Calculated properties

r2SCAN meta-GGA gives a (111)-oriented surface of CeB6 (cerium hexaboride) in Pm-3m, cubic (4.7 Å slab) (remark: doubtful: it includes the strain energy of another functional's geometry) a surface energy of 1.61 J/m^2.
GGA-PBEsol gives S at the As position in Ga3As2Sb in Imm2, orthorhombic (doped with 25% sulfur) a computed energy of the lowest unoccupied state relative to the highest occupied state of 0.000 eV.